Q: What does DFT-HSE06 give for Yb₂RhRuO₆ in C2/m?
A: The calculated minimum direct band gap is 1.50 eV.

Q: What does DFT-HSE06 give for NaAgCuF₅ in C2/c?
A: The calculated minimum direct band gap is 1.04 eV.

Task: estimate the r²SCAN+rVV10 result for K₂Zn₂BiSb in P6̄m2.
Answer: calculated minimum direct band gap 0.08 eV and calculated band gap including spin-orbit coupling 0.28 eV

Q: What does DFT-HSE06 give for C₂₂H₃₀CdCl₂N₁₀O₆S₂ in P1̄?
A: The calculated minimum direct band gap is 2.79 eV and the calculated band gap including spin-orbit coupling is 2.71 eV.

Task: estimate the DFT-HSE06 result for RuIrF₆ in R3̄.
Answer: calculated minimum direct band gap 2.49 eV

Task: estimate the DFT-HSE06 result for K₃Y₂TiS₆ in C2/m.
Answer: calculated minimum direct band gap 2.25 eV

Task: estimate the DFT-HSE06 result for CuSbTe in Pnma.
Answer: calculated minimum direct band gap 0.53 eV, calculated band gap including spin-orbit coupling 0.08 eV and calculated lowest direct bandgap including spin-orbit interaction 0.26 eV

Task: estimate the DFT-HSE06 result for LiCuF₅ in C2/c.
Answer: calculated minimum direct band gap 2.32 eV